First-principles data

Calculations on single V atom on unsupported 1H-phase MoS2 monolayer with a Mo vacancy and three of the S atoms bonded to it also missing, cut from the upper face (relaxed adsorption geometry, approach from above, periodic sheet of 77 atoms) with HSE06+rVV10 on r2SCAN+rVV10 geometries yield an E_HOMO vs. vacuum level on the side with the atom of -6.13 eV and a bottom empty electronic level, measured from the vacuum level on the side where the atom sits of -5.04 eV.
With PBEsol on HSE06 geometries, we obtain for Mg_Si in β-Si3N4 [P63/m, #176] (charge 0, spin 1, about Cs symmetry, nucleus: Mg with 4 N at 1.91 to 2.02 Å, part of the defect, 1.98 Å from the atom with the most spin) a N↑ − N↓ in the atom's Voronoi cell of -0.001 electrons.
Calculations on In on Ga's site in zinc-blende GaP [F-43m] (neutral) with r2SCAN + T-matrix (remark: not checked against measurements) yield a resonant frequency of phonon–defect scattering of 2.3 THz.
With HSE06 ΔSCF on r2SCAN+rVV10 geometries, we obtain for a surface Hf atom (bonded to 6 O, and to N of the adsorbate; 3.2 Å below the adsorbate-free surface's top heavy atom) beside intact adsorbed SiMe2(NMe2)2 on a-HfO2 (6.7 OH/nm²) (adsorbate coverage of 0.84 per nm²) (remark: its lab check passed, but had no case like this; one small patch, and a learned potential made the glass; less sure for a transition metal in a compound) a ΔBE(Hf 4f7/2) vs. the substrate peak of 0.30 eV.
Calculations on the gas-phase reaction BCl2(NHiPr) → BCl2 + NHiPr with a collision-limit estimate on CCSD(T)//PBE0-D3(BJ) (remark: not checked against measurements) yield a common logarithm of an upper bound on the high-pressure-limit rate constant in s⁻¹ at 200 °C of -40.4, a common logarithm of an upper bound on the high-pressure-limit rate constant in s⁻¹ at 300 °C of -29.8 and a common logarithm of an upper bound on the high-pressure-limit rate constant in s⁻¹ at 400 °C of -22.4.
With harmonic transition-state theory on optB88-vdW//rev-vdW-DF2, we obtain for H transfer from adsorbed CH2OH to the Ni/Si-terminated NiSi(010) surface (unit cell with b < a < c) to give CHOH* and H* (remark: the same calculation in rev-vdW-DF2 missed its lab check on barriers) a 200 °C forward rate constant, log10(k/s⁻¹) of 1.7, a 300 °C forward rate constant, log10(k/s⁻¹) of 3.8, a 400 °C forward rate constant, log10(k/s⁻¹) of 5.3 and a log10 kb (s⁻¹ per site, unit coverages) at 300 °C of 5.0.
With PBE0-D3(BJ)/SMD//B3LYP-D4 with 12 explicit outer waters, we obtain for the ligand exchange [Au(NH3)(H2O)]⁺ + NH3 → [Au(NH3)2]⁺ + H2O in water (remark: the same calculation in ωB97M-V/SMD missed its lab check; the method's mean absolute error on like measurements is 2.2 log units) a log K for binding at 25 °C of 11.8.
With r²SCAN, we obtain for Si on Zn's site in zinc-blende ZnSe [F-43m] a silicon Bader net charge at a total defect charge of +2 of 2.14 e, a silicon Bader net charge at a total defect charge of +1 of 1.17 e and a silicon Bader net charge at a total defect charge of 0 of 0.82 e.
Calculations on (diethylamino)trimethylsilane adsorbed on methylated amorphous SiO2 with 2.8 Si-CH3/nm² and 1.4 OH/nm² (model of SiOCH) (A = 1.45 nm² per cell) with transition-state theory on rev-vdW-DF2//r2SCAN+rVV10 (remark: not checked against measurements; one patch of a glass that a learned potential made; the slab may have a lower form) yield an Arrhenius activation energy of molecular desorption at 250 °C of 0.72 eV, a log10 of the rate coefficient for molecular desorption in s⁻¹ at 150 °C of 10.3, a log10 of the rate coefficient for molecular desorption in s⁻¹ at 250 °C of 11.9 and a log10 of the rate coefficient for molecular desorption in s⁻¹ at 350 °C of 13.0.
Calculations on the gas-phase dissociation InH3(NMe3)⁻ (in loosely held pieces) → InH3⁻ + NMe3 with ωB97M-V//ωB97X-D3(BJ) (remark: not checked against measurements; the ion is at best metastable; a dipole-bound anion wouldn't show in this basis) yield a reaction energy for dissociation at 0 K of 0.16 eV.
Calculations on the reaction O-H* + O-SiH2(NHtBu)* → (O)2SiH2* + tBuNH2 (later ligand exchange; following O-H* + SiH2(NHtBu)2 → O-SiH2(NHtBu)* + tBuNH2; the grafted Si is bonded to one O of the surface) on a-InGaZnO4 with 6.9 OH/nm² (A = 1.16 nm² per surface cell) with r2SCAN+rVV10 (remark: one patch of a glass that a learned potential made; the saddle covers only part of the step) yield a QTAIM (Bader) charge of the reacting O atom at the transition state of -1.31 e, a QTAIM (Bader) charge of the reacting H atom at the transition state of 0.48 e, a QTAIM (Bader) charge of the reacting Si atom at the transition state of 3.02 e and a QTAIM (Bader) charge of the reacting N atom at the transition state of -1.34 e.
With RPBE//rev-vdW-DF2, we obtain for Rh(C2H4) adsorbed on the Al/Rh-terminated RhAl(110) surface (remark: the same calculation in rev-vdW-DF2 missed its lab check) a formation energy relative to Rh(s), CH4(g) and H2(g) of 2.33 eV.
Calculations on the reaction CH2C* → CH2* + C* on Al-terminated Al3Ti(110) with rev-vdW-DF2 (remark: this method missed its lab check; the saddle has no imaginary mode on a rigid slab) yield an activation energy (Ea) relative to the adsorbed reactant state of 1.50 eV.
Calculations on Zn_Zr in monoclinic ZrO2 (charge state -2, free-carrier scattering neglected, directionally averaged) with r2SCAN + T-matrix and Boltzmann transport (remark: this method missed its lab check on dopants that give free carriers; the defect's scattering is probably a little low; the host's anharmonic force constants fit less well than usual) yield a lattice thermal conductivity at 300 K for a defect concentration of 1 × 10¹⁷ cm⁻³ of 10.8 W m-1 K-1, a phononic thermal conductivity at 300 K with 1 × 10¹⁸ defects per cubic centimeter of 10.7 W m-1 K-1, a κph (T = 300 K, n_def = 1 × 10¹⁹ cm⁻³) of 10.4 W m-1 K-1, a κ_latt(300 K) at a defect concentration of 1×10²⁰ cm⁻³ of 8.55 W m-1 K-1 and a κL at 300 K with 1 × 10²¹ defects/cm³ of 4.65 W m-1 K-1.
Calculations on an O atom (bonded to 2 Ga and 1 Zn at 1.85 to 1.97 Å) in amorphous phase of In-Ga-Zn-O with 2:3:1 cation stoichiometry (non-defective cell, melt-quench realization 1) with HSE06 on r2SCAN geometries (remark: such values missed their lab check; a learned potential made the glass) yield a ¹⁷O quadrupolar coupling constant C_Q of 5.64 MHz.
With RPBE on r2SCAN+rVV10 geometries, we obtain for a shorted metal-ferroelectric-metal structure of Pca2_1 Hf0.5Zr0.5O2(111) with Ru(0001) as top and bottom electrodes (6 cation planes thick, ordered alloy, hcp Ru strained to fit the film, abrupt single-domain model, polarization counted from cubic fluorite, with 1/2 O added for each outermost cation at its top interface, at the bottom electrode) (remark: the same calculation in r2SCAN+rVV10 missed its lab check; includes any change in the interface's bonding) an n-type Schottky barrier for P away from the electrode relative to P toward it of -0.15 eV.
With r²SCAN, we obtain for interstitial H in amorphous In-Ga-Zn-O with an In:Ga:Zn atomic ratio of 1:3:6 (charge state q = -1, hydroxyl with r(O–Zn) = 1.93, 1.98 Å and r(H···O) = 1.76 Å to the next O) (remark: a learned potential made the glass; this method's wavenumbers just missed their lab check) an ω(O-H), harmonic stretch of 3381 cm^-1, an O–H bond distance of 0.980 Å and a Bader charge of H of 0.60 e.
Calculations on free-standing GeO2 in the rutile structure (P42/mnm, (110) slab, thickness = 4 cation layers) (2×1 supercell, 1 H2O adsorbed on each surface per 36 Å² cell) with r2SCAN+rVV10 (remark: not checked against measurements) yield a deviation of the cation interplanar spacing d_1,2 from its bulk value (planes indexed from the surface, averaged over the two film surfaces) of 0.6 % and a deviation of the cation interplanar spacing d_2,3 from its bulk value (planes indexed from the surface, averaged over the two film surfaces) of 0.3 %.
Calculations on L12 SnPd3 (DFT-r2SCAN optimised crystal structure) with PBEsol + Boltzmann transport with a constant mean free path (remark: the same calculation in r2SCAN missed its lab check) yield an apparent carrier density 1/(e·abs(⟨RH⟩)) at 295 K of 0.132 ×10²² cm⁻³ and a ratio of Hall mobility to mean free path (in nm) at 295 K of 8.20 cm2/V·s.
Calculations on Br⁻ production by DEA to gas-phase GaBr3 with GaBr2 as the neutral fragment with B2GP-PLYP-D3(BJ)//ωB97X-D3(BJ) (remark: not checked against measurements) yield a thermochemical threshold at 0 K of 0.25 eV.
With RPBE//rev-vdW-DF2, we obtain for the reaction Co(acac)2* + H* → Co(acac)* + Hacac* on Si-terminated CoSi2(111) (Hacac: acetylacetone (enol), acac: acetylacetonate) (remark: a lower path, on which other bonds change too, may exist; only an estimate, as no saddle converged) an activation energy Ea (reference: reactants adsorbed separately) of 0.49 eV.
With harmonic transition-state theory on rev-vdW-DF2, we obtain for the reaction Si(CH3)3(N(C(CH3)(NCH(CH3)2))(CH(CH3)2))* → iPr-amd* + Si(CH3)3* on Cu(111) (iPr-amd: N,N'-diisopropylacetamidinate) (remark: this method missed its lab check on barriers; the surface itself rearranges) a 200 °C forward rate constant, log10(k/s⁻¹) of -5.7, a 300 °C forward rate constant, log10(k/s⁻¹) of -2.9, a 400 °C forward rate constant, log10(k/s⁻¹) of -0.9, a log10 kb (s⁻¹ per site, unit coverages) at 300 °C of -4.9 and a log10 of the reactive sticking coefficient at 300 °C of -13.6.
With r²SCAN, we obtain for an In atom (bonded to 6 O; 3.61 Å from the defect) at an O vacancy (charge +2; the missing O was bonded to 1 In and 3 Zn; nearest metals Zn at 2.0 Å, Zn at 2.2 Å, Zn at 2.5 Å, In at 2.6 Å and Zn at 3.4 Å) in amorphous indium zinc oxide with an atomic In:Zn ratio of 1:1 (remark: not checked against measurements; a learned potential made the glass; without the cell's charged background, about 0.2 eV higher per unit of positive charge; with the core hole its sign may differ) an initial-state ΔBE(In 1s) vs. the In mean in the defect-free film of -0.01 eV and an In 1s binding energy shift in the initial-state approximation, relative to the same atom without the defect of -0.13 eV.
Calculations on gaseous Ru(acac)2(CO)2 (name: bis(acetylacetonato)dicarbonylruthenium) with binary-encounter-Bethe (BEB) theory on Hartree-Fock orbitals with an ωB97M-V threshold (remark: not checked against measurements; Hartree-Fock's electronic state may differ from DFT's) yield a total electron-impact ionization cross section at 8 eV of 0.0110 Å², a total electron-impact ionization cross section at 10 eV of 0.540 Å², a total electron-impact ionization cross section at 12 eV of 1.45 Å², a total electron-impact ionization cross section at 15 eV of 3.71 Å², a total electron-impact ionization cross section at 20 eV of 10.3 Å² and a total electron-impact ionization cross section at 30 eV of 22.0 Å².
With PBEsol ΔSCF on r2SCAN+rVV10 geometries, we obtain for an N atom (in C4H12N2Si; bonded to 2 C and Si) of reacted SiH2(NMe2)2 (split into C4H12N2Si (on Rh) and 2 × H (on Rh)) on bare (111)-oriented rhodium surface (adsorbate coverage of 1.01 per nm²) (remark: not checked against measurements; other products may be lower) a core-level N 1s binding-energy shift (relative to N bonded to 2 C and Si in gaseous SiH2(NMe2)2, after adding the adsorbate-free surface's work function) of -0.39 eV.
Calculations on the reaction MoO2Cl2 → MoO2Cl* + Cl* at a full inhibitor layer of butylphosphonic acid (bound by BuPO3H2 → PC4H10O3* + ½ H2; 5.4 per nm²), less one molecule per cell, on W (110), bare (A = 1.48 nm² per cell) with r2SCAN+rVV10 (remark: not checked against measurements; other bonds change too; the inhibitors move aside, over an unknown barrier; the reference layer relaxed to a lower form) yield a ΔE_rxn (separated reactants → adsorbed products) of -2.92 eV.
Calculations on the gas-phase dissociative electron attachment e⁻ + InCl(NEt2) → In(NEt2)⁻ + Cl with PBE0-D3(BJ)//ωB97X-D3(BJ) (remark: not checked against measurements) yield a thermochemical threshold at 0 K of 2.36 eV.
With r2SCAN+rVV10, we obtain for a Hf atom (in Cl3Hf; bonded to 3 Cl, and to 3 O of the surface) of the adsorbed product of the step O-H* + HfCl4 → O-HfCl3* + HCl on Si(111) with a full monolayer of OH in on-top sites (adsorbate coverage of 0.87 per nm²) (remark: an idealized termination; the product may have lower forms) a smallest bond length d(Hf–Cl) of 2.33 Å, a longest Hf–Cl bond of 2.49 Å, a minimum Hf–O bond distance to the substrate of 1.96 Å, a Hf-O bond length to surface (max) of 2.33 Å and a Δz above the uppermost heavy atom of the adsorbate-free surface of 1.2 Å.
With ωB97M-V/SMD//B3LYP-D4, we obtain for the cleavage of the Si–Si bond in the Si cluster model Si(OH)3-SiH3 by aqueous HF2⁻ (1 further explicit water, etchant at 1 mol/L, associative path) (remark: this method missed its lab check; the change with temperature is unreliable; with so few waters the separated reactants lie too high, so the etchant seems too reactive) an activation free energy at 80 °C (largest rise from the reactants or any earlier minimum) of 57.0 kJ mol⁻¹ and a log10 of the Eyring rate constant per bond (s⁻¹) at 80 °C and 1 M etchant of 4.4.
Calculations on the reaction SnH3* + F* → Sn vacancy + SnH3F(g) at a top Sn atom (originally bonded to 5 O and 1 F) on fluorine-terminated rutile SnO2(110) at 9.3 F nm⁻² (surface area of 1.29 nm² per cell) with HSE06-D3(BJ)//r2SCAN+rVV10 (remark: not checked against measurements; a state may be metastable; sensitive to the slab's thickness) yield an etch product desorption energy of 1.77 eV.
With DD-r2SCAN, we obtain for O_P in InP (net spin moment: 0 μB for charge +1, 1 μB for charge 0) (remark: such values missed their lab check) a vertical emission energy for recombination of a conduction band electron with the defect in charge state +1 of 0.20 eV, a vertical photoionisation energy for electron release from charge state 0 of 0.44 eV, a vertical emission energy for radiative hole capture at charge state 0 of 1.04 eV and an E_opt (vertical), hole photoionization to the valence band from charge +1 of 1.28 eV.
With LDA, we obtain for a (110) superlattice of perovskite SrTiO3 and LaAlO3 (3 and 1 cation planes in turn, stress-free, space group P21/m, pseudocubic axes a ≤ b, single domain at 0 K and fixed strain) (remark: the same calculation in r2SCAN+rVV10 missed its lab check; omits the quantum motion that keeps real SrTiO3 non-polar) a mean static relative permittivity of 85.1, an out-of-plane static dielectric constant of 77.6, a static κ along the a axis of 72.0, a static εr along b of 68.4 and a total (ionic + electronic) dielectric constant in the c direction of 115.